Computed values

Formula & Space group & Method & Result \\
\hline
intermetallic Zr2MnFe3 & #194 & r2SCAN & crystallographic density Dx 7.35 g cm⁻³; energy relative to competing phases 23 meV per atom; E_coh per atom 4.94 eV atom⁻¹; DOS(EF) 0.38 per eV per atom \\
SrBe2P2 & P-3m1 & LAK & crystallographic density Dx 3.15 g cm⁻³; energy relative to competing phases 32 meV per atom \\